crystal  functional  remark  segregation energy referenced to the solute's lowest-energy site in bulk Rh (negative values favor segregation) [eV]
diffusion of chlorine along the Σ3 (111)[1-10] symmetrical tilt grain boundary in face-centered cubic rhodium  DFT (PBEsol)  the same calculation in r2SCAN missed its lab check  -0.10